DFT results

scalar-relativistic Hartree-Fock run on free pair of neutral helium and titanium atoms, zero of energy at infinitely separated atoms, lowest electronic state obtained (remark: not checked against measurements) finished: pair potential V(r) at r = 0.25 Å = 719.6 eV, pair potential V(r) at r = 0.3 Å = 488.1 eV, pair potential V(r) at r = 0.35 Å = 339.1 eV, pair potential V(r) at r = 0.4 Å = 241.2 eV, pair potential V(r) at r = 0.45 Å = 175.8 eV, pair potential V(r) at r = 0.5 Å = 131.2 eV
transition-state theory on rev-vdW-DF2//r2SCAN+rVV10 run on OH-terminated amorphous Ta2O5 (4.7 OH nm⁻²), reaction O-[C3H9Si]* + MoCl5 → O-MoCl4* + [C3H9Si]Cl at a full inhibitor layer of (dimethylamino)trimethylsilane (bound by SiMe3(NMe2) + H* → SiC3H9* + C2H7N; 3.9 per nm²), less one molecule per cell,, 10 Pa gas pressure, 1.27 nm² cell (remark: not checked against measurements; one patch of a glass that a learned potential made; the slab has a lower form; with estimated vibrations) finished: lg(r_net / s⁻¹) per site, competing pathways excluded, T = 250 °C = -20.7, lg(r_net / s⁻¹) per site, competing pathways excluded, T = 400 °C = -16.1, lg(r_net / s⁻¹) per site, competing pathways excluded, T = 550 °C = -13.1
ωB97M-V/SMD//B3LYP-D4 run on aqueous-phase reaction between H2O and Ge(SiH3)(OSiH3)3 forming Ge(OH)(OSiH3)3 and SiH4, pure water as a continuum only, non-dissociated solutes at 1 mol/L (remark: checked against only a few measurements) finished: free-energy change ΔG from reactants to products at 25 °C = -22.0 kJ mol⁻¹, electronic reaction energy ΔE = -1.7 kJ mol⁻¹
DFT (PBEsol) run on SrTiO3 with the perovskite structure, (001) film clamped to the lattice of SrRuO3, space group Cc, pseudocubic axes a ≤ b (remark: the same calculation in PBEsol on the r2SCAN+rVV10 structure missed its lab check; its symmetry isn't settled) finished: ε∞ along a = 6.09, clamped-ion permittivity along the b axis = 6.08, c-axis electronic dielectric constant = 6.16
r2SCAN meta-GGA run on amorphous In-Zn-O with In:Zn = 1:3, Zn atom (bonded to 3 O and 1 H; to 5 O without the defect; 1.74 Å from the defect) at an O vacancy holding one H (charge -1; as H on metal; the missing O was bonded to 1 In and 3 Zn; nearest metals Zn at 1.5 Å, Zn at 2.0 Å, Zn at 2.1 Å, In at 2.1 Å and In at 3.5 Å) (remark: such values missed their lab check; a learned potential made the glass; it may ionize in a larger cell; metals trap two of the electrons, and in HSE06 such forms are almost never as stable as charge +1) finished: QCC C_Q for Zn-67 = -15.5 MHz, asymmetry parameter of the nuclear quadrupole interaction = 0.88
r2SCAN+rVV10 run on short-circuited Al(001)/KNbO3(001)/Al(001) capacitor with a tetragonal P4mm film, 16 cation planes thick, ending in NbO2 below and KO above, fcc Al strained to fit the film, abrupt single-domain model, polarized away from the top interface (remark: not checked against measurements; an electrode reconstructed; sensitive to the k-mesh; carriers spilled into the film in r2SCAN+rVV10, so barriers and fields reflect a pinned band edge, not the interface) finished: out-of-plane internal field E_int in the film (positive if parallel to the polarization) = -1.3 MV/cm
CCSD(T)//PBE0-D3(BJ) run on the gas-phase reaction Nb(CF3)Cl4 → NbCl4 + CF3 (remark: not checked against measurements) finished: bond dissociation enthalpy (BDE) at 298 K = 144.5 kJ mol⁻¹
r2SCAN meta-GGA run on interstitial hydrogen in amorphous InGaZnO4 quenched at 3 K/ps, +1 charge state, OH with O bonded to In×3 (2.19/2.20/2.29 Å), d(H···O) = 1.74 Å to the next O (remark: a learned potential made the glass; this method's wavenumbers just missed their lab check) finished: O-H stretching frequency in the harmonic approximation = 3116 1/cm, d_O-H = 0.997 Å, Bader charge of H = 0.62 e
r2SCAN+rVV10 run on OH-terminated amorphous HfO2 (6.7 OH nm⁻²), reaction HfCl4 → HfCl3* + Cl* at a full inhibitor layer of hexanethiol (bound by HexSH + OH* → C6H13S* + H2O; 4.2 per nm²), less one molecule per cell,, slab cell with a surface area of 1.19 nm² (remark: an unconfirmed saddle; one patch of a glass that a learned potential made) finished: dTS(Hf–O), reacting atoms = 2.42 Å, reacting Cl-Hf distance at the transition state (shorter of two) = 2.67 Å, longer of the two Cl-Hf distances involved in the reaction at the transition state = 2.99 Å
HSE06 hybrid DFT run on wurtzite AlN (P63mc), C on N's site, charge +2, spin 1/2, about Cs symmetry, nucleus: Al with 4 N at 1.86 to 2.01 Å, 3.02 Å from the atom with the most spin, mean of 2 alike (remark: this charge is never the stable one; the ground state is unsure; the isotropic part lacks core polarization) finished: principal ²⁷Al hyperfine coupling of smallest magnitude = 20.0 MHz, intermediate-magnitude principal value of the ²⁷Al hyperfine tensor = 20.7 MHz, largest-magnitude principal component of A(²⁷Al) = 29.9 MHz
DFT-LDA run on 180°-twisted (antiparallel) PtS2 bilayer whose stacking slides from AbC AcB to AbC BaC, biaxially strained by +2%, stacking written from the bottom layer up, anion sites capitalized (remark: not checked against measurements; the LDA lacks long-range dispersion) finished: interlayer binding energy per unit area = 15.48 meV/Å²
r2SCAN+rVV10 with PBEsol's Born charges and ε∞ run on TiO2 in the anatase structure, film with -2% equibiaxial strain in the (112) plane, C2/c symmetry, ideal anatase axes ordered a ≤ b, monodomain, cell fully clamped, 0 K (remark: this method missed its lab check) finished: mean zero-frequency dielectric permittivity ε(0) = 44.3, static out-of-plane permittivity = 54.8, total (electronic + ionic) dielectric constant along a = 53.0, static κ along the b axis = 53.0, εc(0) = 27.0
r2SCAN+rVV10//rev-vdW-DF2 run on Rh2Si (Pnma), (1 0 2) surface, outer planes as cut: Si/Rh/Rh/Rh at depths of 0.0/0.2/0.7/1.1 Å, axes: 5.5 × 3.9 × 7.4 Å (remark: not checked against measurements) finished: work function Φ = 4.9 eV
HSE06 hybrid DFT run on beta-Ga2O3, (F_O–N_O) defect complex, charge +1, spin 1/2, on the O site with 3 Ga at a mean 1.91 Å and the O site with 3 Ga at a mean 1.87 Å, about C1 symmetry, nucleus: Ga with 4 O at 1.83 to 1.89 Å, 3.41 Å from the atom with the most spin (remark: the isotropic part lacks core polarization) finished: isotropic hyperfine parameter a(⁶⁹Ga) = -6.46 MHz, ⁶⁹Ga anisotropic hyperfine parameter b (A∥ = a + 2b) = 0.40 MHz
r2SCAN meta-GGA run on monoclinic P21/c Hf0.5Zr0.5O2 with 6.25% cation-site Ba doping and 3.12% of O sites vacant for charge compensation, in-plane lattice fixed to the polar phase's (001) plane at +2% biaxial strain, most stable orientation of this phase, one Hf15Zr15Ba2O62 special quasirandom structure (remark: not checked against measurements) finished: shortest lattice parameter of the pseudocubic cell = 5.152 Å, intermediate pseudocubic lattice constant = 5.167 Å, longest pseudocubic lattice constant = 5.419 Å
RPBE run on Ga dangling bond with two As and one O back-bond near the Al2O3/cation-terminated In0.5Ga0.5As(001) interface, 0.5 Å into the In0.5Ga0.5As from interface 2, the lower cation-terminated (001) face of In0.5Ga0.5As against Al2O3, total charge 0, reaction: Ga-H + H′2 → Ga-H′ + HH′ (remark: one path at one site in one model; not checked against measurements) finished: reverse energy barrier = 0.63 eV
HSE06-D3(BJ)//r2SCAN+rVV10 run on HfF4(100) with one added HfF4 unit, reaction Hf* + 4 F* + Zn(C2H5)2(g) → HfF3(C2H5)(g) + ZnF(C2H5)(g) at the added Hf atom (originally bonded to 6 F), A = 1.52 nm² per surface cell (remark: r2SCAN+rVV10 missed its lab check on which materials etch) finished: overall reaction energy per removed atom = 2.71 eV
scalar-relativistic r2SCAN run on free pair of neutral hydrogen and silver atoms, lowest electronic state located, positive if the negative end points away from Ag finished: dipole moment μ at an interatomic distance of 0.6 Å = 0.89 D, dipole moment μ at an interatomic distance of 0.7 Å = 1.03 D, dipole moment μ at an interatomic distance of 0.8 Å = 1.22 D, dipole moment μ at an interatomic distance of 0.9 Å = 1.45 D, dipole moment μ at an interatomic distance of 1 Å = 1.70 D, dipole moment μ at an interatomic distance of 1.1 Å = 1.93 D
DD-PBE0 on HSE06 geometries run on monoclinic ZrO2, C_i, charge -1, spin 1/2, about C1 symmetry, nucleus: C with 1 O at 1.40 Å and 3 Zr at 2.19 to 2.47 Å, part of the defect and with the most spin (remark: this charge is never the stable one) finished: ¹³C Fermi contact term a = 32.4 MHz, dipolar ¹³C hyperfine coupling constant T (A∥ = a_iso + 2T) = 52.6 MHz, Voronoi spin population of the atom = 0.558 electrons
DFT (PBEsol) run on Al at the Rh/TiN coincidence phase boundary with (111) planes facing each other and N-terminated TiN, one solute per 1.00 nm² of interface, lattice-matched at 16:13 surface cells with a 13.9° twist, mismatch strain of -0.4% and -0.4% taken up by TiN (remark: the same calculation in r2SCAN missed its lab check; an idealized interface, with no sites tried inside the TiN) finished: effect of solute on work of separation, per solute atom, Rice-Wang (positive = cohesion-enhancing, negative = embrittling), Rh-side fracture surface carrying the solute = -0.22 eV
B2GP-PLYP-D3(BJ)//ωB97X-D3(BJ) run on the gas-phase dissociative ionization e⁻ + CH3CHF2 → CHF2CH2 + H⁺ + 2 e⁻, parent molecule: 1,1-difluoroethane (remark: this method's mean absolute error is over its lab check's limit) finished: thermodynamic threshold (T = 0 K) = 17.94 eV
transition-state theory on r2SCAN+rVV10 run on fluorinated hexagonal wurtzite (P6_3mc) ZnO(10-10) with 11.9 F/nm², ligand transfer F* + AlCl(CH3)2 → CH3* + AlFCl(CH3), which hands CH3 to a top Zn atom (originally bonded to 4 F and 1 O), A = 1.34 nm² per surface cell (remark: this method missed its lab check on barriers; a higher saddle may lie on the way; a lower path may exist; the products lie above the transition state; the surface is metastable, as it has a lower form) finished: log10 of the rate coefficient in s⁻¹ for crossing the activation barrier from the adsorbed state, 150 °C = -0.6, log10 of the rate coefficient in s⁻¹ for crossing the activation barrier from the adsorbed state, 250 °C = 1.9, log10 of the rate coefficient in s⁻¹ for crossing the activation barrier from the adsorbed state, 350 °C = 3.6
r2SCAN+rVV10 run on amorphous Y2Si2O7, reaction Y-O + HF → Y-F + H-O of one molecule with one Y-O bond, at one 2.41 Å bond picked for a low transition state, with the attacked Y bonded to 8 O, and the leaving O to 1 Si and 3 Y at angles of 96°, 101° and 151° to the bond (remark: this method missed its lab check on reaction energies; a learned potential made the glass; other bonds change too; the search is unsure in glasses with a metal; the molecule falls apart with no barrier; the attacked bond doesn't fully break) finished: free energy change of the reaction at 25 °C with every gaseous species at 1 bar = -1.17 eV, free energy change of the reaction at 400 °C with every gaseous species at 1 bar = -0.58 eV, free energy change of the reaction at 900 °C with every gaseous species at 1 bar = 0.18 eV
r2SCAN ΔSCF on r2SCAN+rVV10 geometries run on TiN(100) (clean surface), N atom (bonded to 2 C and Ta; N-C 1.44 to 1.46 Å, N-Ta 2.05 Å) of intact adsorbed Ta(NMe2)5, adsorbed at a surface density of 0.86 × 10¹⁴ per cm² (remark: its lab check passed, but had no case like this) finished: initial-state N 1s chemical shift referenced to the substrate signal = 0.55 eV